DFT results

Q: What does r2SCAN+rVV10 give for cubic TiN (100)/orthorhombic Sr$_{3}$As$_{4}$ (010)?
A: The shortest distance across is 2.75 Å and the interface dipole is 0.10 eV.

Q: What does r2SCAN+rVV10 give for orthorhombic AlGaN$_{2}$ (100) [wurtzite (11-20)]/orthorhombic InPO$_{4}$ (011)?
A: The work of separation is 1.73 J/m², the shortest distance across is 1.80 Å and the interface dipole is -1.38 eV.